DFT results

We ran r2SCAN+rVV10 on PmPr₂Cs₃S₆ in C2/m, no. 12 and found that its electron effective mass is 0.51 m0.
We ran r²SCAN on CuPd₅Fe₄ in P4/mmm, no. 123 and found that its optical reflectivity R at 450 nm is 59 %, its optical reflectivity R at 550 nm is 60 %, its optical reflectivity R at 633 nm is 61 % and its optical reflectivity R at 650 nm is 62 %.
When GaZnY in Immm, no. 71 is calculated with r²SCAN, the volume-specific absorption cross-section σ_abs/V of a small sphere in H₂O (400–700 nm) is 18 μm²/μm³ and the volume-specific absorption cross-section σ_abs/V of a small sphere in H₂O (700–1350 nm) is 6.5 μm²/μm³.
We ran r2SCAN+rVV10 on ThAgCsSe₃ in Cmcm, no. 63 and found that its E_hull is 0.0 meV/atom, its cohesive energy per atom is 4.61 eV atom⁻¹, its mass density is 6.31 g/cc and its SOC-corrected formation energy is -1.546 eV atom⁻¹.